Simulation summary

1. Mg3Ag2Te4 [P-43m]: LAK V/N 32.6 Å³ per atom
2. MgZnPF [P-6m2, hexagonal]: PBE+D3 V/N 17.5 Å³ per atom
3. Ce3Hg [I4/mmm]: MACE-MPA-0 (machine-learned potential) formation enthalpy -0.09 eV atom⁻¹
4. W<sub>2</sub>MoO<sub>9</sub> [P-3m1, trigonal], (0001) biaxial strain, ε<sub>∥</sub> = +3%, ε<sub>⊥</sub> = 0: PET-OMat-S (machine-learned potential) E<sub>strained</sub> − E<sub>unstrained</sub> 35.12 meV/atom, direction-averaged in-plane stress σ<sub>ip</sub> (positive for tension) 12.39 GPa
5. NiSi2 [Fm-3m]: DFT (PBE) DOS within ~0.2 eV of E<sub>F</sub> 0.304 states/eV per atom, average Fermi velocity 6.850 10⁵ m/s
6. MgZnSSe [P3m1, trigonal], (0001)-plane biaxial strain: +2.4%: DFT (PBEsol) static dielectric constant ε<sub>0</sub> 8.8
7. Cd<sub>3</sub>Be<sub>2</sub>S<sub>5</sub> [R3m, rhombohedral]: PET-OMat-S (machine-learned potential) (remark: without LO-TO splitting) highest phonon wavenumber at q = 0 (without LO–TO splitting) 619 cm^-1
8. RbNiFeAs<sub>2</sub> [I-4m2, tetragonal]: PET-OMat-S (machine-learned potential) elastic stiffness coefficient c<sub>44</sub> 24.02 GPa
9. LuHf<sub>2</sub>NbO<sub>8</sub> [Cmm2, orthorhombic]: DFT (LDA) formation enthalpy -3.69 eV atom⁻¹
10. InGa<sub>3</sub>Se<sub>2</sub>S<sub>2</sub> [P3m1, trigonal], at 6 GPa: PET-OMat-S+D3(BJ) (machine-learned potential) V/N 21.4 Å³ per atom
11. CuAuO<sub>2</sub> [R-3m, rhombohedral], at 2 GPa: DFT (r2SCAN) total magnetic moment per atom 0.41 μ_B/atom
12. ordered Zr<sub>0.5</sub>Hf<sub>0.5</sub>O<sub>2</sub> [R-3m, rhombohedral]: DFT (PBEsol) V/N 10.7 Å³ per atom
13. NbV<sub>3</sub>O<sub>8</sub> [Cm, monoclinic], ferromagnetic (010) planes stacked antiferromagnetically: DFT (PBEsol) theoretical band gap E<sub>g</sub> 0.00 eV
14. Sr<sub>2</sub>NbSnO<sub>6</sub> [P4/mmm, tetragonal]: PW91 bulk modulus K 113 GPa
15. MgNiZn [Imma, orthorhombic]: DFT (PBEsol) a-axis lattice constant 4.912 Å, length of lattice vector b 5.066 Å, c-axis lattice parameter 6.770 Å, crystal density 5.849 g/cm³, avg. NN distance r<sub>NN</sub> 2.558 Å, shortest center-to-vertex distance in the Ni coordination polyhedron 2.445 Å
16. Al2BiGa5O12 [R3]: DFT (PBEsol) formation enthalpy -2.09 eV atom⁻¹